First-principles data

| compound | symmetry | functional | remark | result | expt. |
|---|---|---|---|---|---|
| cubic mercury(II) telluride | F-43m, no. 216 | PBEsol | - | ωTO(Γ) 109 cm^-1 | zone-centre TO phonon = 118 cm⁻¹ (300 K) |
| zinc blende copper monobromide | - | optB86b-vdW | - | ωTO(Γ) 132 cm^-1 | zone-centre TO phonon = 125 cm⁻¹ (zincblende) |
| chromic bromide | R-3, no. 148 | RPBE | it relaxed far from the starting structure; the highest polar mode's | ωTO(Γ) 279 cm^-1 | - |
| ceria (ceric oxide) | Fm-3m, no. 225 | B3LYP | - | ωTO(Γ) 254 cm^-1 | zone-centre TO phonon = 275 cm⁻¹ (F1u mode) |
| ferroelectric sodium nitrite | - | PBEsol | the highest polar mode's | ωTO(Γ) 1341 cm^-1 | - |
| B1 lanthanum monosulphide | - | HSE06+D3 | - | ωTO(Γ) 286 cm^-1 | - |
| calcium dihydroxide | P-3m1, no. 164 | r2SCAN+rVV10 | the highest polar mode's | ωTO(Γ) 3760 cm^-1 | - |
| LiH | Fm-3m | optB88-vdW | - | ωTO(Γ) 569 cm^-1 | zone-centre TO phonon = 590 cm⁻¹ (6Li isotope, infrared reflectivity) |
| perovskite potassium trifluoromagnesate | Pm-3m, no. 221 | RPBE | the highest polar mode's | ωTO(Γ) 370 cm^-1 | - |
| CsCl-type caesium bromide | Pm-3m, no. 221 | r2SCAN-L | - | ωTO(Γ) 70.2 cm^-1 | zone-centre TO phonon = 73 cm⁻¹ (CsCl type, infrared reflectivity oscillator fit) |
| ZrSnS3 | Pnma, no. 62 | r2SCAN+rVV10 | the highest polar mode's | ωTO(Γ) 337 cm^-1 | - |
| elemental silicon | - | r2SCAN | - | ωTO(Γ) 519 cm^-1; longitudinal optical phonon frequency at the Γ point 519 cm^-1 | zone-centre TO phonon = 15.53 THz (diamond), zone-centre LO phonon = 15.69 THz (diamond) |
| CuAs2O4 | P42/mbc | PBE+D3 | the highest polar mode's | ωTO(Γ) 710 cm^-1 | - |
| Sc3CrO6 | R-3, no. 148 | PBE | the highest polar mode's | ωTO(Γ) 600 cm^-1 | - |
| wurtzite AlN | P63mc | r2SCAN0 | the highest polar mode's | ωTO(Γ) 694 cm^-1 | zone-centre TO phonon = 670.8 cm⁻¹ (wurtzite, E1, Raman spectroscopy) |
| MgO | Fm-3m | BLYP | - | ωTO(Γ) 346 cm^-1 | zone-centre TO phonon = 403 cm⁻¹ (infrared absorption maximum) |